{"formula": "tetragonal Li₂InAlTe₄", "sg": "I-4", "xc": "an optimally tuned hybrid (PBE-based)", "tuned share of exact exchange at short range [%]": 37.7, "spread of the Wannier function that it's tuned on [Å²]": 2.95}
{"formula": "tetragonal KMgSb", "sg": "P4/nmm", "xc": "r2SCAN+rVV10", "shear modulus [GPa]": 16, "Young's modulus [GPa]": 41}
{"formula": "(3 1 1)-oriented cubic Fe₂HfAl surface", "sg": "Fm-3m", "xc": "DFT-r2SCAN", "surface energy [J/m²]": 2.20}
{"formula": "(3 2 1)-oriented tetragonal SrAg₉Ga₂ surface", "sg": "I4₁/amd", "xc": "DFT-r2SCAN", "surface energy [J/m²]": 0.87}
{"formula": "rhombohedral K₂Pt(IO₃)₆", "sg": "R-3", "xc": "DFT-HSE06", "calculated least direct gap [eV]": 4.08}
{"formula": "tetragonal ZnAl₂GeN₄", "sg": "I-42m", "case": "niobium at the germanium position (NbGe)", "xc": "the study of a defect in HSE06 (with r2SCAN's lattice and size correction)", "defect's donor level by HSE06, below the conduction-band bottom [eV]": 0.82, "defect's deepest level by HSE06, from the nearer band edge [eV]": 0.82}
{"formula": "cubic SrNbO₃", "xc": "r2SCAN+rVV10", "bulk modulus [GPa]": 194}
{"formula": "rhombohedral Mg₂MnWO₆", "sg": "R3", "xc": "DFT-HSE06", "calculated least direct gap [eV]": 3.12}